## (100) Ga2Au8Sc surface (P-1, no. 2), 9.9 Å film
DFT (PBEsol) results
work function: 4.9 eV

## (101) Zn2Cu4Ca surface (I4/mmm, no. 139), 11.7 Å film
DFT (PBEsol) results
work function: 4.5 eV

## CoIr4Ru4, (100) thin film, about 8 Å thick (on the ordered crystal's own axes)
MS-B86bl results
remark: doubtful
work function: 4.5 eV

## (001) WNb2 surface (I4/mmm, no. 139), 19.4 Å film
r2SCAN+SOC results
work function: 3.8 eV

## Zn5Co2La, (010) thin film, about 7 Å thick (on the ordered crystal's own axes), with Cd for the outermost Zn
DFT (PBEsol) results
work function: 3.9 eV

## (100) In4PtMg surface (I4/mcm, no. 140), 3.4 Å film
vdW-DF2 results
remark: doubtful: the k-mesh, or the interpolation on it, may be too coarse
work function: 4.2 eV

## (100) Bi2SnAu surface (Pmmn, no. 59), 3.9 Å film
optB88-vdW results
work function: 4.3 eV

## BaAu3Ge (I4mm), (100) surface, 11.9 Å film
AM05 results
work function: 3.4 eV

## (11-20) TiZr2HfN4 surface (P-6m2, no. 187), 4.6 Å film
HISS results
work function: 3.7 eV

## Ba2MgAu (R3m), (11-20) surface, 14.2 Å film
DFT (r2SCAN) results
work function: 2.7 eV

## (110) SnIn4Te5 surface (I4/mmm, no. 139), 12.4 Å film
DFT (PBEsol) results
work function: 4.4 eV

## (110) AuPd4Nb5 surface (P4/mmm, no. 123), 3.9 Å film
DFT (PBEsol) results
work function: 4.3 eV

## (110) InAg2Zr surface (Fm-3m, no. 225), 4.7 Å film
BEEF-vdW results
work function: 4.2 eV

## (001) Rh5Sc6Ge surface (Immm, no. 71), 20.5 Å film
DFT (PBEsol) results
work function: 3.8 eV

## HfTiGe (P-62m), (10-10) surface, 18.2 Å film
DFT (r2SCAN) results
work function: 3.8 eV

## (100) AlCuBaSi2 surface (I-4m2, no. 119), 4.3 Å film
DFT-LDA results
work function: 3.3 eV